DFT results

ScRhGeAl₄ [#123] by r²SCAN → C33 208.9 GPa, C44 51.37 GPa, Poisson's ratio (Voigt–Reuss–Hill average) 0.272, v_L (polycrystal) 6.330 km s⁻¹, S-wave velocity of the polycrystalline material 3.545 km s⁻¹, elastic Debye temperature θ_D 458.8 K